Calculated properties

With DFT-HSE06, we obtain for a (110) slab of HfTi<sub>4</sub>C<sub>2</sub>N<sub>3</sub> (I4mm) (8.6-Å-thick slab) a mean density of states in a window of roughly ±0.2 eV centred on E<sub>F</sub> of 0.235 states/eV per atom.
With HSEsol, we obtain for V<sub>9</sub>Ir (C2/m) a mean density of states in a window of roughly ±0.2 eV centred on E<sub>F</sub> of 0.853 states/eV per atom.
Calculations on a (0001) slab of Ni<sub>3</sub>Ge<sub>2</sub> (R-3m) (6.1-Å-thick slab) with HISS yield a mean density of states in a window of roughly ±0.2 eV centred on E<sub>F</sub> of 0.522 states/eV per atom.
With DFT-PBEsol, we obtain for the (010) surface of Cu2Zn3 (Fdd2) (9.2 Å film) a mean density of states in a window of roughly ±0.2 eV centred on E<sub>F</sub> of 0.321 states/eV per atom.
Calculations on the (001) surface of HfCoAl2 (Cmcm) (16.5 Å film) with HISS yield a mean density of states in a window of roughly ±0.2 eV centred on E<sub>F</sub> of 0.240 states/eV per atom.
With HSE12, we obtain for a (110) slab of Sc<sub>5</sub>RhGa<sub>4</sub> (P4/mmm) (9.3-Å-thick slab) a mean density of states in a window of roughly ±0.2 eV centred on E<sub>F</sub> of 0.468 states/eV per atom.
With DFT-r2SCAN, we obtain for the (110) surface of Hf6N5 (C2/m) (9.1 Å film) a mean density of states in a window of roughly ±0.2 eV centred on E<sub>F</sub> of 0.411 states/eV per atom.
With r2SCAN+D3(BJ), we obtain for the (11-20) surface of Pt3Cu4 (R3m) (6.7 Å film) a mean density of states in a window of roughly ±0.2 eV centred on E<sub>F</sub> of 0.719 states/eV per atom.